First-principles data

formula & space group & theory & density of states N(E) averaged over approximately E_F ± 0.4 eV [states/eV per atom] \\
\hline
V₄Pt₅Pd & P4/mmm & DFT-LDA & 0.778 \\